DFT results

reaction TiCpCl2* → TiCl2* + (Cp)* on Si-terminated C49-TiSi2(021) (axes a < c < b); rev-vdW-DF2 (remark: a much lower path may exist; DFT didn't follow the whole path); Ti-C distance in the transition state (breaking bond) 3.21 Å; magnitude of the transition state's imaginary frequency (rigid slab) 16 cm-1; net Bader charge on the adsorbate in the transition state -0.35 e; zero-point correction to the forward barrier -0.07 eV
reaction Ti(CH3CH(CH2)CH3)(N(CH3)2)2Cl* + H* → Ti(N(CH3)2)2Cl* + CH3CH(CH3)CH3* on Al-terminated Al3Ti(110); rev-vdW-DF2; Ti-C distance in the transition state (breaking bond) 2.30 Å; C-H distance in the transition state (forming bond) 1.56 Å; magnitude of the transition state's imaginary frequency (rigid slab) 927 cm-1; net Bader charge on the adsorbate in the transition state -1.56 e; zero-point correction to the forward barrier -0.02 eV
the reaction Ti(N(CH3)2)(NH)* → Ti(NH)* + N(CH3)2* on N/Ti-terminated TiN(100); rev-vdW-DF2 (remark: an earlier saddle may be higher); Ti-C distance in the transition state (breaking bond) 3.06 Å; magnitude of the transition state's imaginary frequency (rigid slab) 21 cm-1; net Bader charge on the adsorbate in the transition state -0.42 e; zero-point correction to the forward barrier -0.08 eV
cleavage of Ti(C2H5)(CH3)Cl2* into Ti(CH3)Cl2* and C2H5* on γ-TiAl(110) terminated by Al; rev-vdW-DF2; Ti-C distance in the transition state (breaking bond) 3.77 Å; magnitude of the transition state's imaginary frequency (rigid slab) 59 cm-1; net Bader charge on the adsorbate in the transition state -1.92 e; zero-point correction to the forward barrier -0.07 eV
reaction TiCpCl* → TiCl* + (Cp)* on Si-terminated TiSi(210) (axes b < c < a); rev-vdW-DF2 (remark: DFT didn't follow the whole path); Ti-C distance in the transition state (breaking bond) 2.32 Å; magnitude of the transition state's imaginary frequency (rigid slab) 62 cm-1; net Bader charge on the adsorbate in the transition state -0.10 e; zero-point correction to the forward barrier -0.06 eV